Simulation summary

| crystal | case | functional | remark | standard Gibbs free energy change at 25 °C [kJ mol⁻¹] |
|---|---|---|---|---|
| aqueous conversion of [Zn(C2H7NO)(OH)(H2O)]⁺ (distorted tetrahedral, singlet, ligand bound by 1 alcohol OH and 1 amine N, protonated at coordinated alcohol O) to [Zn(C2H7NO)(OH)(H2O)3]⁺ (trigonal bipyramidal, singlet, ligand bound by 1 amine N, protonated at alcohol O) | balanced by liquid water; ligand, in any protonation state: ethanolamine | PBE0-D3(BJ)/SMD//B3LYP-D4 with no outer waters | not checked against measurements | 12.7 |
| aqueous conversion of [Co(NH3)6]²⁺ (octahedral, quartet) to [Co(NH3)6]²⁺ (octahedral, doublet) | - | ωB97M-V/SMD//B3LYP-D4 with no outer waters | not checked against measurements | 40.9 |
| aqueous conversion of [Ti(NH3)(OH)4] (trigonal bipyramidal, singlet) to [Ti(NH3)(OH)4(H2O)] (octahedral, singlet) | balanced by liquid water | ωB97M-V/SMD//B3LYP-D4 with no outer waters | not checked against measurements | 12.3 |
| aqueous conversion of [Cd(H2PO4)(H2O)5]⁺ (octahedral, singlet, ligand bound by 1 phosphoryl O, protonated at phosphoryl O ×2) to [Cd(H2PO4)(H2O)4]⁺ (octahedral, singlet, ligand bound by 2 phosphoryl O, protonated at phosphoryl O ×2) | balanced by liquid water; ligand, in any protonation state: phosphate | LC-ωPBE-D3(BJ)/SMD//B3LYP-D4 with no outer waters | not checked against measurements | 4.2 |